DFT results

pristine copper (111) substrate, surface Cu atom (bonded to 9 Cu, and to Br of the adsorbate; level with the adsorbate-free surface's top heavy atom; one of 4 alike) beside intact adsorbed HfBr4, adsorbate coverage of 1.14 per nm²; r2SCAN ΔSCF on r2SCAN+rVV10 geometries (remark: its lab check passed, but had no case like this); core-level Cu 2p3/2 binding energy (from the Fermi level, calibrated to one measured line): 932.63 eV; core-level Cu 2p3/2 binding-energy shift (relative to the substrate's own line): -0.17 eV; initial-state part of the Cu 2p3/2 shift (relative to the substrate's own line): -0.33 eV; final-state (screening) part of the Cu 2p3/2 shift (relative to the substrate's own line): 0.16 eV